Computed values

Task: estimate the PBE result for SiO2 (Pna21) (-0.75% uniaxial strain along [001]).
Answer: longest distance from Si to its first shell of neighbours 1.627 Å and mean transverse strain 0.007 %